Calculated properties

| Formula | Method | net spin moment [Bohr magnetons per atom] |
|---|---|---|
| cubic perovskite SnBaO3 | r2SCAN | 0.00 |